- Zr2TiTe6, sheet: BEEF-vdW work function 5.16 eV
- rhombohedral Au2Pd3Ca (R-3m, rhombohedral), (0001) face, 21.0-Å-thick slab: AM05 work function 3.30 eV
- tetragonal Cu4AgCo (P4mm, tetragonal), (110) face, 3.7-Å-thick slab: r2SCAN meta-GGA work function 4.62 eV
- trigonal Pt2YMgSi2 (P-3m1, trigonal), (11-20) face, 4.2-Å-thick slab: HSE06 hybrid DFT work function 4.09 eV